First-principles data

Mo (110), bare, MoO2Cl2 adsorbed on a full inhibitor layer of C6H6 (bound by C6H6 → C6H5* + ½ H2; 2.6 per nm²), slab cell with a surface area of 1.54 nm² by transition-state theory on rev-vdW-DF2//r²SCAN+rVV10 (remark: not checked against measurements; it binds more strongly between the inhibitors; with estimated vibrations) => Arrhenius activation energy Ea,des for desorption of the intact molecule, T = 400 °C 1.23 eV, log10 of the first-order rate constant for molecular desorption in s⁻¹ at 250 °C 6.3, log10 of the first-order rate constant for molecular desorption in s⁻¹ at 400 °C 9.0, log10 of the first-order rate constant for molecular desorption in s⁻¹ at 550 °C 10.6
low-density amorphous InGaZnO4 (5.53 g/cm³), O atom (bonded to 1 In and 2 Zn; 1.88 Å from the defect) at interstitial H (charge -1; as a hydroxyl; nearest metals Zn at 2.3 Å, In at 2.5 Å, In at 2.6 Å, In at 3.0 Å and Ga at 3.5 Å) by HSE06 on r²SCAN geometries (remark: such values missed their lab check; a learned potential made the glass; metals trap two of the electrons, and in HSE06 such forms are almost never as stable as charge +1; includes a lasting rearrangement of the glass) => ¹⁷O quadrupolar coupling constant C_Q 3.65 MHz
gas-phase dissociative ionization e⁻ + Si(NMe2)3(OH) → Si(NMe2)3⁺ + OH + 2 e⁻ by r²SCAN-D4//ωB97X-D3(BJ) (remark: not checked against measurements) => thermodynamic threshold energy at 0 K 10.46 eV
Ni solute at the Σ5(210)[001] STGB in fcc Rh, solute concentration at the boundary of 1 atom/0.81 nm² by DFT-PBEsol (remark: the same calculation in r2SCAN missed its lab check) => segregation energy at the preferred site with respect to the substitutional position in bulk Rh (negative = exothermic) -0.25 eV
gaseous Zr(OMe), name: methoxozirconium by binary-encounter-Bethe (BEB) theory on Hartree-Fock orbitals with an ωB97M-V threshold (remark: not checked against measurements; Hartree-Fock's electronic state may differ from DFT's) => electron-impact total ionization cross section (TICS) at 8 eV 1.26 Å², electron-impact total ionization cross section (TICS) at 10 eV 2.57 Å², electron-impact total ionization cross section (TICS) at 12 eV 3.64 Å², electron-impact total ionization cross section (TICS) at 15 eV 4.99 Å², electron-impact total ionization cross section (TICS) at 20 eV 6.78 Å², electron-impact total ionization cross section (TICS) at 30 eV 8.93 Å²
Ge (Fd-3m) substitutionally doped with 1.4×10²¹ cm⁻³ Tl (3.12 at.%), periodic arrangement of neutral dopant atoms, cell size and shape as in the undoped r2SCAN bulk by DFT (r2SCAN) (remark: not checked against measurements) => calculated energy gap change attributable purely to doping-induced lattice strain -0.060 eV
gaseous [InCl2(NMe2)]2 by PBE0-D3(BJ) => In-Cl bond distance, center to ligand 2.328 Å, In-N bond distance, center to ligand 2.196 Å, central In atomic charge from intrinsic atomic orbitals 0.98 e, q_Bader(In), central atom 1.65 e, r(M···M) between the two central atoms 3.184 Å
the gas-phase dissociative electron attachment e⁻ + CMe4 → CH2tBu⁻ + H, parent molecule: neopentane by PBE0-D3(BJ)//ωB97X-D3(BJ) (remark: not checked against measurements) => thermodynamic threshold energy at 0 K 4.23 eV
4H-carborundum, Cr atom occupying a Si lattice site (Cr(Si)), 4H polytype, charge +1, spin 1/2, on the hexagonal site of Si, about C1 symmetry, nucleus: Cr with 4 C at 1.89 to 1.90 Å, part of the defect and with the most spin by r²SCAN on HSE06 geometries (remark: not checked against measurements) => ⁵³Cr quadrupolar coupling constant CQ -21.5 MHz
Si:N (Fd-3m, 3.12 at.% substitutional, N_N = 1.5×10²¹ cm⁻³), neutral dopant in a 3m configuration, repeated periodically, cell clamped at the dopant-free r2SCAN lattice, SO coupling ignored by DFT (r2SCAN) (remark: not checked against measurements; another form is close in energy, and other methods may prefer it) => ΔE on doping, lowest split VBM level (minority spin) -0.111 eV, host VBM character of the lowest VBM-derived minority-spin level 56 %, ΔE on doping, 2nd-lowest split VBM level (minority spin) 0.001 eV, host VBM character of the second-lowest VBM-derived minority-spin level 23 %
aqueous conversion of [Cd(HO2)2(H2O)5] (capped trigonal prismatic, singlet, ligand bound by 2 O, protonated at O ×2) to [Cd(HO2)2(H2O)4] (octahedral, singlet, ligand bound by 2 O, protonated at O ×2), balanced by liquid water; ligand, in any protonation state: peroxide by ωB97M-V/SMD//B3LYP-D4 with 12 explicit outer waters and a learned potential's vibrations (remark: not checked against measurements; unsure by about 10 kJ/mol) => standard-state Gibbs free energy change (25 °C) 12.0 kJ/mol
Ga vacancy near the interface of Al2O3 on GaN(0001), 1.6 Å deep in GaN from interface 2, the N-polar (000-1) face of GaN in contact with Al2O3, 4-fold N coordinated by hybrid DFT (HSE06) (remark: one site in one model; the defect moves or rebonds away from this site; not converged with the cell's size; this method missed its lab check) => effective U for charge state +3 0.60 eV
hydroxylated monoclinic HfO2(-111), with 2.3 terminal OH and 2.3 bridging OH per nm², surface Hf atom (bonded to 6 O, and to F of the adsorbate; 1.5 Å below the adsorbate-free surface's top heavy atom; one of 2 alike) beside reacted F2 (split into 2 × F (on Hf)), coverage 0.76 per nm² by r²SCAN on r²SCAN+rVV10 geometries (remark: other products may be lower) => ground-state QTAIM charge of Hf 2.68 e, atoms-in-molecules (AIM) charge on Hf with the core vacancy present and its charge counted 2.85 e, highest minus lowest initial-state Hf 4f7/2 core-level shift (CLS) among like atoms 0.16 eV
Si-Si bond cleavage in SiH(OSiH3)(SiH3)-SiH3 (a cluster model of the native oxide on silicon) by OH⁻ in aqueous solution, 3 extra explicit H2O, [etchant] = 1 M, associative pathway by r²SCAN-D4/SMD//B3LYP-D4 (remark: this method missed its lab check; rough, as its top isn't a saddle) => largest free energy barrier at 25 °C measured from the reactants or any preceding minimum 32.0 kJ/mol, log10 of the Eyring rate constant per bond (s⁻¹) at 25 °C and 1 M etchant 7.2
Ta2O5 in non-crystalline form, reaction Ta-O + NH3 → Ta-NH2 + H-O of one molecule with one Ta-O bond, at one typical 2.02 Å bond of the attacked TaO6 unit, leaving O shared by 2 Ta with a bond angle of 167°, product-state values by r²SCAN+rVV10 (remark: a learned potential made the glass; other bonds change too; the attacked bond doesn't fully break) => Bader atomic charge Q of the attacked tantalum centre 2.95 e, leaving O Bader charge -1.28 e, Bader charge of the molecule-derived N -1.37 e, q_Bader(transferred H) 0.67 e
I-loss channel forming SiH2⁻ in DEA to gaseous SiH2I by CCSD(T)//ωB97X-D3(BJ) (remark: not checked against measurements) => thermodynamic threshold energy at 0 K 1.12 eV